DFT results

At the TPSS level, Ru₃Pt in Immm shows a computed band-gap energy of 0.0 eV.

At the B3LYP level, GaAl₃P₃As in R3m (+2.4% axial strain in the [0001] direction) shows a computed band-gap energy of 2.6 eV.

At the B3LYP level, zinc-blende gallium(III) nitride shows a computed band-gap energy of 3.0 eV. Experimentally, GaN (F-43m) has a band gap of 3.28 eV (zincblende).

According to GGA-PBE, KSn₂Br₅ in I4/mcm has a computed band-gap energy of 2.4 eV.

At the GGA-PBE level, LaLuCO in R3m shows a computed band-gap energy of 0.2 eV.

At the PBE0 level, ilmenite-type zinc metasilicate in R-3 shows a computed band-gap energy of 6.3 eV.

At the PBE0@PBE level, PbGeZr₂O₆ in P4/mmm shows a computed band-gap energy of 3.8 eV.

According to DFT-LDA, GeBi2Se2Te2 in Imm2 (remark: doubtful: the gap is so narrow that the bands may be crossed or inverted) has a computed band-gap energy of 0.0 eV.

At the HSE06@PBE level, GeSiO₄ in I-4m2 (lattice fixed to that of SnSiO₄) shows a computed band-gap energy of 3.5 eV.

At the PBE0 level, Sc₃AlIn₂N₆ in P31m shows a computed band-gap energy of 3.5 eV.

At the HSE06@PBE level, W₂SSe₃ in P3m1 shows a computed band-gap energy of 1.2 eV.

According to PBEsol+D3, Hg2SSe in P3m1 has a computed band-gap energy of 0.0 eV.